Crystal & Space group & Functional & Remark & E_mix (ref. Na₂SnF₆ and Na₂SnCl₆, both P3̄1m) [meV per atom] \\
\hline
Na₂SnCl₅F & Cm & LDA & doubtful: it includes the strain energy of another functional's geometry & 9.180 \\